First-principles data

We ran hybrid DFT (HSE06) on the Ir_i defect in corundum (Al2O3) (charge +2, spin 1/2, about Ci symmetry, nucleus: O with 4 Al at 1.88 to 2.08 Å and 1 Ir at 2.22 Å, 2.22 Å from the atom with the most spin, mean of 2 alike) and found that its isotropic hyperfine interaction with the oxygen-17 nucleus is -115 MHz, its uniaxial hyperfine constant b of the oxygen-17 nucleus (A∥ = a + 2b) is -25.7 MHz, its ¹⁷O quadrupolar coupling constant C_Q is 1.92 MHz, its quadrupolar asymmetry parameter η_Q is 0.34, its site spin magnetisation (Voronoi-cell integration) is 0.153 electrons and its integrated s spin density inside the atomic PAW sphere is 0.013 electrons.

When the Si_Zr-Ti_Zr associate in monoclinic ZrO2 (P21/c) (charge +1, spin 1/2, about C1 symmetry, nucleus: Zr with 7 O at 2.04 to 2.28 Å, 2.18 Å from the atom with the most spin) is calculated with DD-PBE0 on HSE06 geometries (remark: a lower, rearranged state exists; the isotropic part is numerically unsure by about 3 MHz; the isotropic part lacks core polarization), the ⁹¹Zr Fermi contact term A_iso is 5.42 MHz.